Calculated properties

PBE run on LaCuNCl(112̄0) slab (R3m, #160), 8.0 Å film (remark: doubtful) finished: shortest interatomic distance = 1.815 Å
PBE run on InSn₂ (P2₁, #4) finished: shortest interatomic distance = 3.056 Å